Calculated properties

borophosphosilicate glass (BPSG) with 3 B and 2 P atoms per 14 Si atoms (Si28B6P4O75 cell), reaction B-O + H2 → B-H + H-O of one molecule with one B-O bond, single representative site, bond length 1.37 Å, bond angle 138° at the leaving O, nearest neighbors 3 O for the attacked B and 1 B and 1 Si for the leaving O / r2SCAN on r2SCAN+rVV10 geometries (remark: not checked against measurements; the glass is a bond-switching model) / initial-state energy (molecule next to the bond) referenced to the free gas and the bare glass -0.01 eV
non-crystalline La2Si2O7, reaction Si-O + H2O → Si-OH + H-O of one molecule with one Si-O bond, at one 1.61 Å bond between the attacked Si (bonded to 4 O) and the leaving O (bonded to 1 Si and 2 La, at 115° and 144° to the bond), selected for its low transition state / r2SCAN on r2SCAN+rVV10 geometries (remark: not checked against measurements; a learned potential made the glass; other bonds change too; the search is unsure in glasses with a metal) / initial-state energy (molecule next to the bond) referenced to the free gas and the bare glass -0.20 eV
organosilicate glass (SiCOH) with CH3/Si = 1/3 (Si30C10O55H30 model), reaction Si-CH3 + HF → Si-F + CH4 of one molecule with one Si-CH3 bond, one bond chosen as representative, 1.83 Å long, coordination 3 O + 1 C at the attacked Si and 3 H + 1 Si at the leaving C, angles to the bond at that C 110°, 111°, 112° / rev-vdW-DF2 on r2SCAN+rVV10 geometries (remark: not checked against measurements; the glass is a bond-switching model) / initial-state energy (molecule next to the bond) referenced to the free gas and the bare glass -0.42 eV
hydrogenated amorphous silicon carbon nitride (SiCN:H) with 39 at.% H (model composition Si36N22C28H54), reaction Si-N + H2 → Si-H + H-N of one molecule with one Si-N bond, local environment of one bond chosen for a low-lying saddle point: length 1.75 Å, target Si attached to 2 N and 2 C, departing N attached to 1 H and 2 Si at 108° and 115° relative to the bond / rev-vdW-DF2 on r2SCAN+rVV10 geometries (remark: not checked against measurements; the glass is a bond-switching model) / initial-state energy (molecule next to the bond) referenced to the free gas and the bare glass -0.12 eV
phosphosilicate glass (PSG) with P:Si = 1:8 (Si32P4O74 model), reaction P-O + HCl → P-Cl + H-O of one molecule with one P-O bond, single representative site, bond length 1.57 Å, bond angle 122° at the leaving O, nearest neighbors 4 O for the attacked P and 1 P and 1 Si for the leaving O / r2SCAN on r2SCAN+rVV10 geometries (remark: not checked against measurements; the glass is a bond-switching model) / initial-state energy (molecule next to the bond) referenced to the free gas and the bare glass -0.20 eV
a-SiO2 with OH:Si = 1:6 (Si36O75H6 cell), reaction Si-O + H2 → Si-H + H-O of one molecule with one Si-O bond, single typical site: bond length 1.61 Å, Si under attack with 4 O neighbors, departing O with 2 Si neighbors and a bond angle of 157° / r2SCAN on r2SCAN+rVV10 geometries (remark: not checked against measurements; the glass is a bond-switching model) / initial-state energy (molecule next to the bond) referenced to the free gas and the bare glass 0.48 eV
amorphous SiOCN with 11 at.% H (Si40O40N18C10H14 model), reaction Si-O + HF → Si-F + H-O of one molecule with one Si-O bond, attack on one representative Si center with 2 O, 1 N and 1 C neighbors, breaking its 1.63 Å bond to the O that bridges 2 Si at 126° / rev-vdW-DF2 on r2SCAN+rVV10 geometries (remark: not checked against measurements; the glass is a bond-switching model) / initial-state energy (molecule next to the bond) referenced to the free gas and the bare glass -0.72 eV
methyl-terminated OSG (SiCOH) with Me/Si = 1.0 (Si22C22O33H66 cell), reaction Si-CH3 + H2 → Si-H + CH4 of one molecule with one Si-CH3 bond, one bond chosen as representative, 1.84 Å long, coordination 3 O + 1 C at the attacked Si and 3 H + 1 Si at the leaving C, angles to the bond at that C 110°, 111°, 113° / r2SCAN+rVV10 (remark: not checked against measurements; the glass is a bond-switching model) / initial-state energy (molecule next to the bond) referenced to the free gas and the bare glass -0.01 eV
non-crystalline Hf2Si2O5N2, reaction Hf-N + H2O → Hf-OH + H-N of one molecule with one Hf-N bond, single site chosen for low TS energy, bond length: 2.01 Å, attacked Hf coordination: 3 O + 2 N, leaving N coordination: 4 Hf, angles to the bond at that N: 96°, 103°, 151° / PBE0-D3(BJ) on r2SCAN+rVV10 geometries (remark: not checked against measurements; a learned potential made the glass; other bonds change too; the search is unsure in glasses with a metal) / initial-state energy (molecule next to the bond) referenced to the free gas and the bare glass -0.77 eV
non-crystalline Al3O3N, reaction Al-O + H2O → Al-OH + H-O of one molecule with one Al-O bond, attack at Al bearing 2 O and 2 N, one 1.79 Å bond chosen as representative, leaving O attached to 3 Al with its other bonds 89° and 131° from it / rev-vdW-DF2 on r2SCAN+rVV10 geometries (remark: not checked against measurements; a learned potential made the glass; other bonds change too; the search is unsure in glasses with a metal) / initial-state energy (molecule next to the bond) referenced to the free gas and the bare glass 1.35 eV
Si32C16O48H32 model of organosilicate glass (SiCOH) in which one bridge in four is CH2, reaction Si-C + NH3 → Si-NH2 + H-C of one molecule with one Si-C bond, one bond chosen as representative, 1.87 Å long, coordination 2 O + 2 C at the attacked Si and 2 H + 2 Si at the leaving C, angles to the bond at that C 109°, 110°, 111° / rev-vdW-DF2 on r2SCAN+rVV10 geometries (remark: not checked against measurements; the glass is a bond-switching model) / initial-state energy (molecule next to the bond) referenced to the free gas and the bare glass -0.42 eV
amorphous TiO2, reaction Ti-O + H2O → Ti-OH + H-O of one molecule with one Ti-O bond, at one 1.77 Å bond picked as typical, with the attacked Ti bonded to 6 O, and the leaving O to 2 Ti at an angle of 155° to the bond / PBE0-D3(BJ) on r2SCAN+rVV10 geometries (remark: not checked against measurements; a learned potential made the glass; other bonds change too; the search is unsure in glasses with a metal) / initial-state energy (molecule next to the bond) referenced to the free gas and the bare glass 0.27 eV